Computed values

Within HSE06, Ag substituting for Ga (site 1 of 3) in Ga7Te10 (R32) (1 in 14) is found to have a calculated largest energy gap near the Fermi level of 0.970 eV, a total spin moment per cell of 0.000 μ_B and a largest atomic spin magnetic moment of 0.195 μ_B.
Within HSE06, a neutral missing O atom (V(O)) (site 3 of 5) in PbBAsO5 (P31, trigonal) (24-atom host supercell, chemical potentials taken from the elemental phases) (remark: doubtful: it includes the strain energy of another functional's geometry) is found to have a defect formation energy of 1.6 eV.
Within r²SCAN+rVV10, TaSn3S6Se2 (Pm, monoclinic) is found to have a ΔHf of -0.7 eV/atom.
Within PBEsol, a (11-20) slab of CaNiSi2 (approximately 8 Å thick, indexed in the ordered unit cell, with La on the outermost Ca sites) is found to have a vacuum work function of 3.6 eV.
Within TASK, the (001) facet of Sn2GeSi (P21/m, monoclinic) (H-passivated thin film, t = 20.9 Å) is found to have an ionization potential of 4.5 eV.
The (11-20) facet of CrAlF6 (R-3, rhombohedral) (12.4 Å thin film) was studied in HSE06, where its largest atomic spin magnetic moment equals 2.577 μ_B.
AuCu4 (Immm) was studied in r2SCAN, where its DOS within ~0.4 eV of EF equals 0.283 states/eV per atom.
Ni5Cu4 (I4/mmm, tetragonal) was studied in r2SCAN (remark: doubtful: it includes the strain energy of another functional's geometry), where its ΔHf equals 0.1 eV/atom.
The neutral Li self-interstitial (Li(i)) in LiYS2 (I41/amd, tetragonal) (32-atom host supercell, chemical potentials taken from the elemental phases) was studied in MACE-MPA-0 (machine-learned potential), where its defect formation energy equals -0.3 eV.
Within PBEsol, a Hf dopant on a Ti site (Hf(Ti)) in TiPd2 (I4/mmm, tetragonal) (site fraction 1/9) is found to have a substitution energy E_sub of -0.4 eV.
Within r²SCAN+D3(BJ), the (100) facet of RbKSb2S4 (C2, monoclinic) (15.2 Å thin film) is found to have an electron affinity of 2.6 eV.
A Co dopant on a Ni site (Co(Ni)) (site 1 of 3) in Pd2Ni5 (R-3m, rhombohedral) (doped with 20% cobalt) was studied in MS-B86bl, where its DOS within ~0.4 eV of EF equals 1.020 states/eV per atom, its spin polarisation of the electronic states near the Fermi level equals -62.88 %, its total spin moment per cell equals 5.226 μ_B and its largest atomic spin magnetic moment equals 1.953 μ_B.